Computed values

Task: estimate the DFT-r2SCAN result for W2MoSiC4 (P3m1) (-3% biaxial strain in the (0001) plane).
Answer: average DOS within approximately ±0.4 eV of the Fermi level 0.457 states/eV per atom, energy difference ΔE with respect to the unstrained lattice 27.72 meV per atom and average of the two in-plane principal stresses (tension taken as positive) -13.15 GPa

Task: estimate the DFT-r2SCAN result for Ti5Cr3C2N2 (C2) (on the lattice of Ti5Mo3C2N2) (remark: doubtful).
Answer: average DOS within approximately ±0.4 eV of the Fermi level 0.538 states/eV per atom, spin polarization near the Fermi level 7.05 % and maximum site-projected spin moment 2.534 Bohr magnetons

Q: What does DFT-r2SCAN give for Sn7C7Si2 (P3m1)?
A: The average DOS within approximately ±0.4 eV of the Fermi level is 0.216 states/eV per atom.

Q: What does DFT-PBEsol give for MgFe6As4 (P-6m2)?
A: The average DOS within approximately ±0.4 eV of the Fermi level is 1.141 states/eV per atom, the spin polarization near the Fermi level is -17.64 % and the maximum site-projected spin moment is 1.347 Bohr magnetons.

Q: What does vdW-DF3-opt1 give for Hf7W6O30 (P3)?
A: The average DOS within approximately ±0.4 eV of the Fermi level is 0.203 states/eV per atom.

Q: What does OFR2 give for W6CoPtNi4 (Amm2) (-3% biaxial strain in the (100) plane)?
A: The average DOS within approximately ±0.4 eV of the Fermi level is 0.794 states/eV per atom, the energy difference ΔE with respect to the unstrained lattice is 49.98 meV per atom and the average of the two in-plane principal stresses (tension taken as positive) is -20.44 GPa.

Task: estimate the r2SCAN+SOC result for Ta6NbWC4N4 (Fmm2) (+2% uniaxial strain along [010]).
Answer: average DOS within approximately ±0.4 eV of the Fermi level 0.424 states/eV per atom

Q: What does DFT-PBEsol give for Pb5Si4C3 (Pm)?
A: The average DOS within approximately ±0.4 eV of the Fermi level is 0.281 states/eV per atom.